compound & case & theory & shortest bond length from W to the ligand's phenolic O [Å] & longest bond length from W to the ligand's phenolic O [Å] & W–oxo bond length [angstrom] & W–OH distance [angstrom] \\
\hline
[WO(C$_{6}$H$_{4}$O$_{2}$)$_{2}$(OH)]⁻ in aqueous solution & distorted octahedral, singlet, ligand bound by 4 phenolic O; ligand, in any protonation state: catecholate & B3LYP-D4/C-PCM with no outer waters & 1.970 & 2.103 & 1.739 & 1.927 \\